Computed values

Q: What does r2SCAN+rVV10 give for the band of the O-H stretch of OH bonded to Hf (the 3rd highest in wavenumber of 3 such; one mode per cell) at the reacting site before the step Hf-O-H* + Hf(NMe2)4 → Hf-O-Hf(NMe2)3* + HNMe2 (earlier: HfCl4 binds at O-H and loses Cl as HCl, then H2O replaces the grafted group's Cl with OH, releasing HCl (three times)) on (101)-oriented alpha-cristobalite SiO2 with 4.9 Q3 Si-OH surface sites per nm² (1.6 nm² surface cell) (remark: such values missed their lab check in r2SCAN+rVV10)?
A: The harmonic wavenumber is 3807 cm^-1, the anharmonic frequency (Morse estimate) is 3623 cm^-1 and the harmonic frequency with H replaced by D is 2771 cm^-1.